{"formula": "rhombohedral MgGa2Te4", "sg": "R-3m", "xc": "r²SCAN+rVV10", "density [g/cm³]": 5.24, "energy above competing phases [meV/atom]": 24, "cohesive energy [eV/atom]": 3.10}
{"formula": "monoclinic Ag2Au3SeS4", "sg": "C2/m", "xc": "DFT-r2SCAN", "density [g/cm³]": 7.61, "energy above competing phases [meV/atom]": 10, "cohesive energy [eV/atom]": 3.15}
{"formula": "monoclinic V2WO8", "sg": "Cm", "xc": "DFT-r2SCAN", "density [g/cm³]": 4.81, "cohesive energy [eV/atom]": 6.03}
{"formula": "hexagonal CsSb4O6I", "sg": "P6/mmm", "xc": "optB86b-vdW", "density [g/cm³]": 4.96}
{"formula": "tetragonal K2SrBr3Cl", "sg": "P-4", "xc": "DFT-r2SCAN", "density [g/cm³]": 3.36, "cohesive energy [eV/atom]": 3.49}
{"formula": "monoclinic TiAs2O7", "sg": "C2", "xc": "DFT-r2SCAN", "density [g/cm³]": 4.06, "energy above competing phases [meV/atom]": 6, "cohesive energy [eV/atom]": 4.92}
{"formula": "LaCuSnSb", "sg": "P4/nmm", "xc": "DFT-PBEsol", "density [g/cm³]": 7.64, "states at Fermi level [per eV per atom]": 0.47}
{"formula": "HgIn2Se4", "sg": "I-4", "xc": "DFT-r2SCAN", "density [g/cm³]": 6.01, "energy above competing phases [meV/atom]": -28, "cohesive energy [eV/atom]": 2.79, "lab value": "density 6.3 g/cm³ (defect chalcopyrite)"}
{"formula": "tetragonal KNi5TlS2", "sg": "P4/mmm", "xc": "DFT-PBE", "density [g/cm³]": 6.83, "energy above competing phases [meV/atom]": 138, "cohesive energy [eV/atom]": 3.87, "states at Fermi level [per eV per atom]": 1.06}
{"formula": "orthorhombic Cs2Ru3Rh3P5", "sg": "Imm2", "xc": "r²SCAN+rVV10", "density [g/cm³]": 6.53, "cohesive energy [eV/atom]": 5.13, "states at Fermi level [per eV per atom]": 0.251}
{"formula": "cubic NaPdSb", "sg": "F-43m", "xc": "DFT-r2SCAN", "density [g/cm³]": 6.32, "energy above competing phases [meV/atom]": 196, "cohesive energy [eV/atom]": 2.93, "states at Fermi level [per eV per atom]": 0.55}
{"formula": "hexagonal CaAuAs", "sg": "P63/mmc", "xc": "r²SCAN+rVV10", "density [g/cm³]": 7.86, "energy above competing phases [meV/atom]": -115, "cohesive energy [eV/atom]": 4.01, "states at Fermi level [per eV per atom]": 0.03}
{"formula": "TiTa3B4", "sg": "Amm2", "xc": "DFT-r2SCAN", "density [g/cm³]": 11.92, "energy above competing phases [meV/atom]": -14, "cohesive energy [eV/atom]": 7.58, "states at Fermi level [per eV per atom]": 0.23}
{"formula": "LiBO2", "sg": "I-42d", "xc": "DFT-r2SCAN", "density [g/cm³]": 2.89, "energy above competing phases [meV/atom]": -17, "cohesive energy [eV/atom]": 5.89, "lab value": "LiBO2 (phase not stated): density 2.18 g/cm³ (298 K, monoclinic)"}
{"formula": "KHf2Se4", "sg": "P2/m", "xc": "DFT-PBE", "density [g/cm³]": 5.87, "cohesive energy [eV/atom]": 4.83, "states at Fermi level [per eV per atom]": 0.33}
{"formula": "ZnBeS2", "sg": "I-42d", "xc": "DFT-r2SCAN", "density [g/cm³]": 3.42, "energy above competing phases [meV/atom]": 12, "cohesive energy [eV/atom]": 3.88}
{"formula": "tetragonal W2B", "sg": "I4/mcm", "xc": "DFT-r2SCAN", "density [g/cm³]": 17.03, "energy above competing phases [meV/atom]": -13, "states at Fermi level [per eV per atom]": 0.52, "lab value": "density 17.14 g/cm³ (γ, tetragonal)"}
{"formula": "LaHfIr2", "sg": "Cmcm", "xc": "r²SCAN+rVV10", "density [g/cm³]": 14.24, "energy above competing phases [meV/atom]": 48, "cohesive energy [eV/atom]": 7.37, "states at Fermi level [per eV per atom]": 0.53}
{"formula": "tetragonal Sr2MgO2Cl2", "sg": "I4/mmm", "xc": "DFT-r2SCAN", "density [g/cm³]": 3.99, "energy above competing phases [meV/atom]": 32, "cohesive energy [eV/atom]": 4.86}
{"formula": "CsYCu2P2", "sg": "P-3m1", "xc": "BEEF-vdW", "density [g/cm³]": 5.05, "states at Fermi level [per eV per atom]": 0.12}
{"formula": "γ''-NbNi3", "sg": "I4/mmm", "xc": "DFT-r2SCAN", "density [g/cm³]": 9.26, "energy above competing phases [meV/atom]": 7, "cohesive energy [eV/atom]": 5.37, "states at Fermi level [per eV per atom]": 0.38}
{"formula": "KScO2", "sg": "R-3m", "xc": "DFT-r2SCAN", "density [g/cm³]": 3.54, "energy above competing phases [meV/atom]": -108, "cohesive energy [eV/atom]": 5.66, "lab value": "density 3.46 g/cm³ (α-NaFeO2 type, powder)"}
{"formula": "tetragonal Ra3Rh4Pb4", "sg": "I4/mmm", "xc": "DFT-PBE", "density [g/cm³]": 9.55, "cohesive energy [eV/atom]": 3.76, "states at Fermi level [per eV per atom]": 1.01}
{"formula": "cubic pyrochlore Y2Ge2O7", "xc": "DFT-r2SCAN", "density [g/cm³]": 5.93, "energy above competing phases [meV/atom]": -48, "cohesive energy [eV/atom]": 6.12}